Calculated properties

Compound & Functional & Remark & Mean altermagnetic splitting in HSE06 [eV] \\
\hline
cuspidine-type Gd$_4$Ga$_2$O$_9$ & a test of r²SCAN's magnetic order (no splitting calculated) & not an altermagnet, but too close in energy to one to be ranked & 0.000 \\